Computed values

At the DD-r2SCAN level, beryllium on the gallium site next to the arsenic vacancy (Be$_{Ga}$–V$_{As}$) in zinc-blende GaAs [F$\bar{4}$3m] (net spin moment of 1 μB for the +1 charge state and 0 μB for the 0, metastable (not ground-state) structure at +1 and 0) (remark: one charge is never the lowest (negative U); such values missed their lab check) shows a reorganization energy in charge state 0, from the optimized geometry of charge state +1 of 0.73 eV. At the B3LYP-D4/C-PCM level, the first transition state in the aqueous oxidation of the Al-As bond of AlCl2(H2O)-AsH2 (a cluster model of AlAs) by H2O2 (3 further explicit waters, etchant at 1 mol/L, multistep oxidation; at this point: H transfer) shows an Al–As(leaving group) distance of 2.459 Å and an imag. freq. (abs. value) of 1094 cm^-1. At the PBEsol ΔSCF on r2SCAN+rVV10 geometries level, a surface O atom (bonded to H and 3 Cu; 0.3 Å below the adsorbate-free surface's top heavy atom) beside reacted hexafluoroacetylacetone (enol) (split into C5HF6O2 (on Cu) and H (on O)) on bare, unpassivated (111) Cu$_{2}$O (adsorbate coverage of 0.81 per nm²) (remark: its lab check passed, but had no case like this; another termination may be more stable; the surface is metastable, as it has a lower form; includes a rearrangement of the slab; other products may be lower) shows an O 1s binding energy (referenced to the vacuum level of the adsorbate-free surface, calibrated to one measured line) of 537.93 eV and a binding energy offset of the oxygen 1s photoemission peak from the substrate's own peak of 1.92 eV. According to r2SCAN+rVV10, a single Pd adatom on the diamond(111)–H surface at full termination, one H per top C site (remark: this method missed its lab check on metal adatoms) has an adatom binding energy relative to the free atom (negative = bound) of -1.131 eV. According to DFT (r2SCAN), TiAl [P4/mmm] (L1_0 phase strained along the normal of (001) with the in-plane dimensions held fixed) has a P-wave modulus M at small strain of 185 GPa. According to RPBE on rescaled rev-vdW-DF2 geometries, nitrogen interstitial in the subsurface region of tetragonal WSi$_{2}$(112) (Si-terminated) (4 N* per cell, areal density 4.8 nm⁻², weakest-binding one moved to its minimum-energy site 2.15–4.3 Å under the surface, other N* staying adsorbed) (remark: the same calculation in rev-vdW-DF2 missed its lab check on pure metals) has an energy relative to the adsorbed state N* of 3.08 eV. At the optB86b-vdW on r2SCAN geometries level, nickel interstitial migration in RuSi [Pm$\bar{3}$m] (remark: not checked against measurements) shows a 3D migration barrier of 0.39 eV and a transition-state solution energy of Ni, highest saddle, vs. elemental bulk Ni of 5.62 eV. At the PBEsol ΔSCF on r2SCAN+rVV10 geometries level, a surface Hf atom (bonded to 6 O, and to C of the adsorbate; 0.9 Å below the adsorbate-free surface's top heavy atom) beside intact adsorbed AlMe2(OiPr) on bare, unpassivated ($\bar{1}$11) surface of the monoclinic polymorph of HfO$_{2}$ (adsorbate coverage of 0.76 per nm²) (remark: its lab check passed, but had no case like this; less sure for a transition metal in a compound) shows a binding energy offset of the hafnium 4f7/2 photoemission peak from the substrate's own peak of 0.16 eV.